r²SCAN-D4//ωB97X-D3(BJ) run on product complex for the gas-phase silylation reaction AlH(CH3)2 + Si2Cl6 → AlH(SiCl3)(CH3) + SiCl3CH3, S = 0 (remark: not checked against measurements) finished: H − H(separated reactants) at 298 K = -74.2 kJ/mol
r²SCAN-D4//ωB97X-D3(BJ) run on intermediate of the gas-phase ligand exchange Rh(CH2CHCHCH2)Cp + AlH3 → RhH(CH2CHCHCH2) + AlH2Cp, singlet, both breaking and forming bonds present (remark: not checked against measurements) finished: H − H(separated reactants) at 298 K = -94.6 kJ/mol
r²SCAN-D4//ωB97X-D3(BJ) run on post-reactive complex for GeCl4 + AlH(CH3)2 → GeHCl3 + Al(CH3)2Cl (ligand exchange, gas phase), S = 0 (remark: not checked against measurements) finished: H − H(separated reactants) at 298 K = -147.8 kJ/mol
PBE0-D3(BJ)//ωB97X-D3(BJ) run on reactant complex of the gas-phase protolysis Cu(acac)2 + N2H4 → Cu(NH2NH)(acac) + Hacac, doublet; Hacac: acetylacetone (enol), acac: acetylacetonate (remark: not checked against measurements) finished: H − H(separated reactants) at 298 K = -41.9 kJ/mol
ωB97M-V//ωB97X-D3(BJ) run on pre-reaction complex of the gas-phase oxidative addition Co(CO)3 + SiH2Cl2 → Co(SiH2Cl)Cl(CO)3, spin multiplicity 2 (remark: not checked against measurements) finished: H − H(separated reactants) at 298 K = -59.0 kJ/mol
PBE0-D3(BJ)//ωB97X-D3(BJ) run on the reactant complex of the gas-phase protolysis MoO2Br2 + H2O2 → MoO2(OOH)Br + HBr, singlet (remark: not checked against measurements) finished: H − H(separated reactants) at 298 K = -31.4 kJ/mol
PW6B95-D3(BJ)//ωB97X-D3(BJ) run on the product complex of the gas-phase protolysis Pt(CH2CHCH2)2 + HCOOH → Pt(CH2CHCH2)(HCOO) + CH3CHCH2, singlet (remark: not checked against measurements) finished: H − H(separated reactants) at 298 K = -54.2 kJ/mol
r²SCAN-D4//ωB97X-D3(BJ) run on an intermediate of the gas-phase reaction C6H5NH2 + SiCl(OSiH3)3 → HCl + Si(OSiH3)3(NHC6H5), singlet, whose only reacting bonds are the old H-N and the new Si-N; second reactant: a molecular model of a chloride; surface modeled: silica (remark: not checked against measurements) finished: H − H(separated reactants) at 298 K = 13.3 kJ/mol
PW6B95-D3(BJ)//ωB97X-D3(BJ) run on post-reactive complex in the gas-phase abstraction reaction of TiBr4 with SiH3 to give TiBr3 and SiH3Br, spin multiplicity 2 (remark: not checked against measurements) finished: H − H(separated reactants) at 298 K = -136.0 kJ/mol
PBE0-D3(BJ)//ωB97X-D3(BJ) run on product complex of the gas-phase ligand exchange ScCp3 + Al(CH3)3 → Sc(CH3)Cp2 + Al(CH3)2Cp, S = 0 (remark: not checked against measurements) finished: H − H(separated reactants) at 298 K = -73.6 kJ/mol
r²SCAN-D4//ωB97X-D3(BJ) run on post-reactive complex for GeCl4 + Zn(C2H5)2 → GeCl3CH2CH3 + Zn(C2H5)Cl (ligand exchange, gas phase), S = 0 (remark: not checked against measurements) finished: H − H(separated reactants) at 298 K = -152.0 kJ/mol
PBE0-D3(BJ)//ωB97X-D3(BJ) run on the reactant complex of the gas-phase insertion TiCpCl3 + SiCl2 → Ti(SiCl3)CpCl2, singlet (remark: not checked against measurements) finished: H − H(separated reactants) at 298 K = -35.6 kJ/mol
PW6B95-D3(BJ)//ωB97X-D3(BJ) run on reactant complex of the gas-phase abstraction Rh(cod)Cp + OH → Rh(cyclo[CH2CH2CHCHCH2CHCHCH])Cp + H2O, doublet; cod: 1,5-cyclooctadiene (remark: not checked against measurements) finished: H − H(separated reactants) at 298 K = -69.4 kJ/mol
PBE0-D3(BJ)//ωB97X-D3(BJ) run on reactant complex for HfI4 + Si(OH)(OSiH3)3 → Hf(OSi(OSiH3)3)I3 + HI in the gas phase, singlet; second reactant: a molecular model of a lone silanol; surface modeled: silica (remark: not checked against measurements) finished: H − H(separated reactants) at 298 K = -79.1 kJ/mol
PW6B95-D3(BJ)//ωB97X-D3(BJ) run on product complex of the gas-phase abstraction Mo(PhEt)2 + OH → Mo(cyclo[C(CHCH3)CHCHCHCHCH])(PhEt) + H2O, doublet; PhEt: ethylbenzene (remark: not checked against measurements) finished: H − H(separated reactants) at 298 K = -142.2 kJ/mol
PBE0-D3(BJ)//ωB97X-D3(BJ) run on reactant complex of the gas-phase abstraction Ir(MeCp)(chd) + O → Ir(cyclo[C(CH2)CHCHCHCH])(chd) + OH, triplet; chd: 1,3-cyclohexadiene (remark: not checked against measurements) finished: H − H(separated reactants) at 298 K = -139.1 kJ/mol